Simulation summary

We ran r2SCAN on r2SCAN+rVV10 geometries on a surface Rh atom (bonded to 9 Rh, and to C of the adsorbate; 0.1 Å above the adsorbate-free surface's top heavy atom; one of 3 alike) beside intact adsorbed CF on clean Rh(111) surface (surface coverage 1.01 nm⁻²) and found that its Bader atomic charge q(Rh) in the electronic ground state is 0.06 e and its QTAIM charge of Rh in the presence of the core hole, including the hole's charge is -0.07 e.